First-principles data

The (101) face of Ga2GeS (No. 122) (terminated by half a plane of Ga, with Ge, Ga and Ge beneath, from the bulk band edges) was studied in DFT (r2SCAN), where its electron affinity χ equals 3.8 eV.

The (100) face of silicon diselenide (No. 14) (terminated by 2 Se, with Si beneath, from the bulk band edges) was studied in hybrid DFT (HSE06), where its electron affinity χ equals 3.2 eV.

Within DFT (r2SCAN), the (001) surface of Y2S3 (Pnma) (ending in Y over S, from the bulk band edges) is found to have an electron affinity χ of 3.7 eV.

Within r2SCAN+U, the (010) surface of Ca2CoIrO6 (P21/c) (ending in O over O, pattern: 2 of 2 that end so, from the bulk band edges) is found to have an electron affinity χ of 5.5 eV.